DFT results

formula	case	theory	remark	transition level above valence band of amorphous In3GaZn2O8 (0/-2) [eV]
Zn_Hf near the a-HfO2/a-In3GaZn2O8 interface	site in the amorphous In3GaZn2O8 film, 0.1 Å off interface 1, CN = 6 (O)	HISS	one site in one model; involves a charge at which the stack's own anions bond to each other; the same calculation in HSE06 missed its lab check	1.91